Simulation summary

Calculations on Zr2AsTe (P63/mmc) with r2SCAN yield an energy of formation of -1.2 eV per atom.